Computed values

At the r²SCAN+rVV10 level, calcium-doped tetragonal ZrO2 (space group P42/nmc) with Ca on 3.12% of its cation sites and compensating vacancies on 1.56% of its O sites (epitaxially strained to the (111) plane of the polar phase at +3% biaxial strain, in its own lowest-energy orientation, single Zr31CaO63 SQS) (remark: the tetragonal cell is distorted, and is tetragonal only on average) shows a Ca effective coordination number of 6.0, an average first-shell bond length of Ca of 2.319 Å, a Zr effective coordination number of 6.3, an average first-shell bond length of Zr of 2.143 Å, an O effective coordination number of 3.2 and an average first-shell bond length of O of 2.147 Å.

According to r²SCAN+rVV10, HfO2:Ca (Pca2₁, 3.12% cation-site substitution, 1.56% of O sites vacant for charge balance) ((001) film, -2% epitaxial strain, one Hf31CaO63 SQS supercell) has a Ca effective coordination number of 5.9, an average first-shell bond length of Ca of 2.270 Å, a Hf effective coordination number of 6.7, an average first-shell bond length of Hf of 2.112 Å, an O effective coordination number of 3.4 and an average first-shell bond length of O of 2.113 Å.

At the r²SCAN+rVV10 level, Hf0.5Zr0.5O2:Ca (Pca2₁, 3.12% cation-site substitution, 1.56% of O sites vacant for charge balance) ((111) film, -3% epitaxial strain, one Zr16Hf15CaO63 SQS supercell) shows a Ca effective coordination number of 6.1, an average first-shell bond length of Ca of 2.277 Å, a Hf effective coordination number of 6.7, an average first-shell bond length of Hf of 2.106 Å, a Zr effective coordination number of 6.7 and an average first-shell bond length of Zr of 2.122 Å.

At the r²SCAN+rVV10 level, perovskite SrTiO3:Ca (4 Ca_Sr per 8 f.u.) (one quasi-random cell, stress-free, space group Pmm2) (remark: not checked against measurements) shows an effective coordination number (ECoN) of Ca of 8.2, a maximum deviation of calcium from its ideal crystallographic position of 0.50 Å, an average bond length dav of Ti of 1.937 Å, a shortest Ti bond length of 1.819 Å, an effective coordination number (ECoN) of Ti of 5.6 and a maximum deviation of titanium from its ideal crystallographic position of 0.19 Å.